{"compound": "ZrSnS2Te2", "space_group": "C2/m", "method": "r²SCAN+D3(BJ)", "theoretical Eg [eV]": 0.00}
{"compound": "Pd2ZrHf3", "space_group": "P4mm, No. 99", "method": "DFT-HSE06", "remark": "doubtful: it includes the strain energy of another functional's geometry", "formation energy per atom [eV/atom]": -0.58}
{"compound": "Zn3Hf5", "space_group": "P4/mmm, No. 123", "system": "(110) facet, 11.3 Å film", "method": "DFT-r2SCAN", "work function [eV]": 4.28}
{"compound": "Ag4TiSc", "space_group": "P4/mmm, No. 123", "system": "(110) facet, 9.7 Å film", "method": "DFT-HSE06", "work function [eV]": 3.94}
{"compound": "AlSr2O3H", "space_group": "I4mm, No. 107", "system": "neutral Va_H defect, 35-atom cell", "method": "SCAN0", "remark": "doubtful", "theoretical widest band gap in the vicinity of the Fermi level [eV]": 2.572}
{"compound": "Al5Ag2Ni", "space_group": "R3m, No. 160", "system": "Au_Ag defect (next to 6 Ag and 6 Al), 1 in 8", "method": "PET-MAD-S 1.6 (machine-learned potential)", "ΔE_sub [eV]": -0.47}
{"compound": "Pt2WMoNbSi6", "space_group": "Cm, No. 8", "method": "DFT-r2SCAN", "bulk elastic modulus [GPa]": 196}
{"compound": "MoWS2Te2", "system": "neutral S_Te defect (next to 2 Mo and 1 W) in a sheet, 36-atom cell", "method": "HSE12s", "remark": "doubtful", "IP [eV]": 4.85}